Simulation summary

Within mBJ, rhombohedral barium lanthanum ruthenium oxide Ba2LaRuO6 (space group R-3) is found to have a calculated VBM–CBM gap of 1.64 eV.